Computed values

Formula & Space group & Case & Method & Remark & Result & expt. \\
\hline
delta′-Ti$_{2}$N & - & - & PBEsol & - & lattice constant a 4.108 Å; lattice constant c 8.774 Å & a = 4.149, c = 8.786 Å (δ) \\
SnGeSiN4 & Pm & neutral N vacancy (site 3 of 8), 28-atom cell, from the pure elements & LDA & doubtful: it includes the strain energy of another functional's geometry & defect formation energy 5.49 eV & - \\